Computed values

InAlP2 (P-4m2) with C on 3.12% of the In sites (3.4×10²⁰ cm⁻³) (ordered alloy, periodic array of neutral dopants, at the undoped r2SCAN lattice, site symmetry m, no spin-orbit coupling) was studied in TASK on r²SCAN geometries (remark: not checked against measurements; another form is close in energy, and other methods may prefer it), where its C character at the bottom of the conduction band equals 1.2 % and its CBM spin splitting (minority − majority) equals 0.013 eV.